First-principles data

MnSc₂O₄ (Fd3̄m, cubic), double counting: following, kelvin: 600 | PBEsol+DMFT at 600 K, paramagnetic | gap of the paramagnet by DMFT 3.9 eV | paramagnet's largest lasting local moment along one axis by DMFT 4.8 μB | largest instantaneous local moment along one axis by DMFT 4.85 μB
TlAuI₂ (R3̄m, rhombohedral) | hybrid DFT (HSE06) | volume 56 Å³/atom
Na9Au2Sb4 (R-3m) | DFT (r2SCAN) | formation energy -0.5 eV/atom
MgNb₂Co₃Sb₃ (Cc, monoclinic) | DFT (PBE) | formation energy -0.4 eV/atom
Ag₂PS₃ (C2/m, monoclinic) | hybrid DFT (HSE06) | theoretical least direct gap 2.83 eV
BaFe₂Se₄ (Cccm, orthorhombic) | DFT (r2SCAN) | magnetic moment 0.0 μB/atom
ThRhGe (Cmcm, orthorhombic) | DFT (r2SCAN) | density 10.57 g/cm³ | cohesive energy 6.07 eV/atom | states at Fermi level 0.779 per eV per atom
Na₂CoTiO₄ (Pc, monoclinic) | DFT (r2SCAN) | volume 14 Å³/atom
CaSnF₆ (R3̄, rhombohedral) | r²SCAN+rVV10 | formation energy -3.4 eV/atom
KZnSb (P63/mmc) | hybrid DFT (HSE06) | magnetic moment 0.0 μB/atom
Li₅Cu₉S₉ (P3m1, trigonal) | DFT (r2SCAN) | density 4.20 g/cm³ | energy above competing phases 26 meV/atom | cohesive energy 3.67 eV/atom | states at Fermi level 0.49 per eV per atom
Bi7Te4S3 (R3m) | DFT (r2SCAN) | volume 33 Å³/atom
AlSiSe (R3̄m, rhombohedral) | r²SCAN+rVV10 | formation energy -0.6 eV/atom
K₃ErV₂O₈ (P3̄m1, trigonal) | r²SCAN+rVV10 | bulk modulus 54 GPa
YPdPb (F4̄3m, cubic) | DFT (PBE) | formation energy -0.7 eV/atom
K₂S₂O₇ (C2, monoclinic) | DFT (r2SCAN) | theoretical band gap 6.0 eV
SrCa(O₂)₂ (I4̄2d, tetragonal) | hybrid DFT (HSE06) | formation energy -1.9 eV/atom
Ca3Fe2Si3O12 (Ia-3d) | DFT (r2SCAN) | formation energy -2.9 eV/atom [observed: formation enthalpy -5758.9 kJ/mol (andradite, 298 K)]
LuHf₂B₆ (P6/mmm, hexagonal) | DFT (r2SCAN) | volume 10 Å³/atom
CeTl (Cmcm, orthorhombic) | DFT (r2SCAN) | magnetic moment 0.6 μB/atom
sulvanite Cu₃VS₄ (P4̄3m, cubic) | DD-r²SCANH with spin-orbit coupling | excess of the least direct gap over the band gap by DD-r2SCANH 0.37 eV
TmScS₃ (R32, rhombohedral) | DFT (r2SCAN) | density 4.54 g/cm³ | energy above competing phases 34 meV/atom
Y₃Co₂Si₇ (Amm2, orthorhombic) | DFT (r2SCAN) | density 4.86 g/cm³ | energy above competing phases 40 meV/atom | cohesive energy 5.17 eV/atom | states at Fermi level 0.46 per eV per atom
PbLuCuSe3 (Cmcm) | r²SCAN+rVV10 | volume 23 Å³/atom